| compound | symmetry | case | method | result |
|---|---|---|---|---|
| LiNbO3-type zinc metatitanate | R3c, #161 | +1% uniaxial strain along [1-100] | rigid-ion Morse (force field) | energy relative to the unstrained cell 0.878 meV/atom; uniaxial stress, positive in tension 2.782 GPa |
| MoSSe | - | nanosheet, +3.6% uniaxial strain along a shortest lattice vector, other dimensions held | GFN1-xTB (tight binding) | energy relative to the unstrained cell 9.585 meV/atom; uniaxial stress, positive in tension 2.563 N/m |
| Ge2Si3 | R-3m | +4.5% biaxial strain in the (11-20) plane, other dimensions held | GFN1-xTB (tight binding) | energy relative to the unstrained cell 44.95 meV/atom; mean in-plane stress, positive in tension 6.042 GPa |
| monoclinic TaNb3P4 | C2, #5 | +2.25% uniaxial strain along [100], other dimensions held | GGA-PBEsol | energy relative to the unstrained cell 10.52 meV/atom; uniaxial stress, positive in tension 9.692 GPa |